1. ZrFe₄B₂ in P4₂/mnm: DFT-r2SCAN interband ε_2 at 0.5 eV 80, interband ε_2 at 0.75 eV 47, interband ε_2 at 1 eV 39, interband ε_2 at 1.25 eV 32, interband ε_2 at 1.5 eV 30, interband ε_2 at 2 eV 22
2. TiTaNbMo in Imm2: DFT-r2SCAN interband ε_2 at 3 eV 18, interband ε_2 at 5 eV 17
3. hexagonal Laves phase HfAl₂: DFT-r2SCAN interband ε_2 at 3 eV 22, interband ε_2 at 5 eV 9.8
4. Pd₆Pt₅In in Cmmm: DFT-r2SCAN interband ε_2 at 3 eV 11, interband ε_2 at 5 eV 4.6
5. Zr₄AgN₂ in Cmcm: DFT-r2SCAN interband ε_2 at 0.5 eV 42, interband ε_2 at 0.75 eV 41, interband ε_2 at 1 eV 39, interband ε_2 at 1.25 eV 28, interband ε_2 at 1.5 eV 22, interband ε_2 at 2 eV 18
6. KCu₄S₃ in P4/mmm: DFT-r2SCAN interband ε_2 at 0.5 eV 7.0, interband ε_2 at 0.75 eV 2.0, interband ε_2 at 1 eV 2.4, interband ε_2 at 1.25 eV 1.8, interband ε_2 at 1.5 eV 2.8, interband ε_2 at 2 eV 1.0
7. Zr2SiAsSe2 in P-4m2: r²SCAN+rVV10 interband ε_2 at 3 eV 16, interband ε_2 at 5 eV 14
8. Hf₃Pt₁₂In in P4/mmm: DFT-r2SCAN interband ε_2 at 3 eV 23, interband ε_2 at 5 eV 9.7
9. La₂FeGa₆ in Fm-3m: DFT-r2SCAN interband ε_2 at 3 eV 18, interband ε_2 at 5 eV 10
10. Ba₂Cu₂In in Cmmm: DFT-r2SCAN interband ε_2 at 0.5 eV 55, interband ε_2 at 0.75 eV 40, interband ε_2 at 1 eV 24, interband ε_2 at 1.25 eV 16, interband ε_2 at 1.5 eV 16, interband ε_2 at 2 eV 11
11. Ca₂PtGaO₆ in P2₁/c: DFT-r2SCAN interband ε_2 at 0.5 eV 7.6, interband ε_2 at 0.75 eV 1.1, interband ε_2 at 1 eV 0.13, interband ε_2 at 1.25 eV 1.1, interband ε_2 at 1.5 eV 1.3, interband ε_2 at 2 eV 0.63
12. Tb₃Cu₄Si₄ in Immm: DFT-r2SCAN interband ε_2 at 0.5 eV 35, interband ε_2 at 0.75 eV 18, interband ε_2 at 1 eV 16, interband ε_2 at 1.25 eV 16, interband ε_2 at 1.5 eV 19, interband ε_2 at 2 eV 18
13. ScTaP₂ in R3m: DFT-r2SCAN interband ε_2 at 0.5 eV 8.9, interband ε_2 at 0.75 eV 8.6, interband ε_2 at 1 eV 18, interband ε_2 at 1.25 eV 27, interband ε_2 at 1.5 eV 29, interband ε_2 at 2 eV 20
14. Sc₃RhIn₂ in Cmmm: DFT-r2SCAN interband ε_2 at 0.5 eV 69, interband ε_2 at 0.75 eV 47, interband ε_2 at 1 eV 29, interband ε_2 at 1.25 eV 22, interband ε_2 at 1.5 eV 19, interband ε_2 at 2 eV 16
15. Mg₃Pt₂Ge₃ in Cmcm: DFT-r2SCAN interband ε_2 at 0.5 eV 67, interband ε_2 at 0.75 eV 48, interband ε_2 at 1 eV 28, interband ε_2 at 1.25 eV 20, interband ε_2 at 1.5 eV 17, interband ε_2 at 2 eV 16
16. Ca2YCu2 in P4/mbm: DFT-r2SCAN interband ε_2 at 0.5 eV 73, interband ε_2 at 0.75 eV 48, interband ε_2 at 1 eV 34, interband ε_2 at 1.25 eV 30, interband ε_2 at 1.5 eV 20, interband ε_2 at 2 eV 14
17. Sc₃Mo₂Si₃ in P6₃/mcm: DFT-r2SCAN interband ε_2 at 3 eV 14, interband ε_2 at 5 eV 9.8
18. ScZrPt₂ in Amm2: DFT-r2SCAN interband ε_2 at 0.5 eV 76, interband ε_2 at 0.75 eV 68, interband ε_2 at 1 eV 36, interband ε_2 at 1.25 eV 28, interband ε_2 at 1.5 eV 17, interband ε_2 at 2 eV 15
19. NiZr₆N₄ in Cmcm: DFT-r2SCAN interband ε_2 at 0.5 eV 80, interband ε_2 at 0.75 eV 46, interband ε_2 at 1 eV 38, interband ε_2 at 1.25 eV 30, interband ε_2 at 1.5 eV 25, interband ε_2 at 2 eV 17
20. LaMgZn₂ in P6₃/mmc: DFT-r2SCAN interband ε_2 at 3 eV 9.0, interband ε_2 at 5 eV 5.7
21. Pd₆In₂B in P4/mmm: DFT-r2SCAN interband ε_2 at 0.5 eV 41, interband ε_2 at 0.75 eV 49, interband ε_2 at 1 eV 62, interband ε_2 at 1.25 eV 44, interband ε_2 at 1.5 eV 34, interband ε_2 at 2 eV 16
22. Y2HfZrAs4 in P2/m: DFT-r2SCAN interband ε_2 at 3 eV 10, interband ε_2 at 5 eV 12
23. Sc₆Ge₂SbSe₃ in C2/m: DFT-r2SCAN interband ε_2 at 0.5 eV 1.2, interband ε_2 at 0.75 eV 4.0, interband ε_2 at 1 eV 9.2, interband ε_2 at 1.25 eV 12, interband ε_2 at 1.5 eV 14, interband ε_2 at 2 eV 14
24. FrPd₂Cl₈ in P2/m: r²SCAN+rVV10 interband ε_2 at 0.5 eV 1.7, interband ε_2 at 0.75 eV 1.6, interband ε_2 at 1 eV 1.4, interband ε_2 at 1.25 eV 1.8, interband ε_2 at 1.5 eV 2.0, interband ε_2 at 2 eV 4.3